1. orthorhombic GaAlAsSb(010) surface in Pmc21, no. 26, film thickness 14.4 Å: BEEF-vdW (remark: doubtful: it includes the strain energy of another functional's geometry) specific surface energy 0.45 J m⁻²
2. monoclinic Y6PAs5 in C2/m, no. 12, neutral As vacancy (VAs) (site 3 of 3), 36-atom supercell, referenced to the pure elements: r2SCAN meta-GGA formation energy 3.71 eV
3. Ba5Sr2, (11-20) thin film, film thickness ~10 Å, {110}-oriented with respect to the parent cubic axes, Ca in place of the outermost Ba: r2SCAN meta-GGA WF 2.54 eV
4. trigonal VTiTaC3 in P3m1, no. 156, neutral C vacancy (Vac_C) (next to 3 Ta and 3 Ti), 24-atom supercell: DFT (PBEsol) N(E) within ~0.4 eV of EF 0.399 states/eV per atom
5. monoclinic CrSb3Se4S4 in C2/m, no. 12: rev-vdW-DF2 N(E) within ~0.4 eV of EF 0.323 states/eV per atom, spin polarization ratio near the Fermi energy -2.51 %, highest spin moment of any atom 2.205 Bohr magnetons, ΔE_mix vs. R-3m CrSb3S8 and R-3m CrSb3Se8 1.721 meV per atom
6. orthorhombic IrIn2O6 in Pnnm, no. 58: r2SCAN meta-GGA N(E) within ~0.4 eV of EF 0.532 states/eV per atom
7. YbAl2Si2 in P-3m1, (11-20) surface, 12.4 Å film: DFT (PBEsol) WF 3.91 eV
8. hexagonal Zr5Sn3N in P63/mcm, no. 193, neutral Zr vacancy (VZr) (17-fold site), 36-atom supercell, referenced to the pure elements: r2SCAN+SOC (remark: doubtful: it includes the strain energy of another functional's geometry) formation energy 3.24 eV
9. tetragonal ZrTiPd14 in P4/mmm, no. 123, neutral Pd vacancy (VPd) (site 1 of 5), 32-atom supercell: r2SCAN-L N(E) within ~0.4 eV of EF 0.974 states/eV per atom
10. monoclinic Si5C in Cm, no. 8, Sb substituting for Si (SbSi) (site 3 of 10), 1 in every 30 substituted: N12 N(E) within ~0.4 eV of EF 0.108 states/eV per atom
11. monoclinic Sc3InAl4N8 in Pm, no. 6, neutral Al vacancy (VAl) (site 3 of 4), 48-atom supercell, referenced to the pure elements: HSE06 hybrid DFT formation energy 9.32 eV
12. In2Ga5P3Sb4 in Cm: HSE12s calculated ε(lowest unoccupied) − ε(highest occupied) 0.184 eV